{"compound": "adsorbed CH2 on unpassivated Ge(100) with a p(2×2) buckled-dimer reconstruction", "system": "non-dissociative adsorption, θ = 0.78 nm⁻²", "method": "r2SCAN+rVV10", "remark": "at best metastable, as a reacted form is lower in r2SCAN+rVV10", "shortest bond from adsorbate C to surface Ge [Å]": 1.91, "largest change in C-H bond length on adsorption [Å]": 0.011}